Computed values

When CH2C(C)O* on Rh(211) is calculated with rev-vdW-DF2, the shortest interfacial C–Rh bond, adsorbate C to surface Rh is 1.99 angstrom, the shortest interfacial O–Rh bond, adsorbate O to surface Rh is 2.03 angstrom, the longest carbon-carbon bond length in the adsorbate is 1.48 angstrom, the maximum C-H bond length within the adsorbate is 1.10 angstrom and the C-O bond length of the adsorbed species is 1.32 angstrom.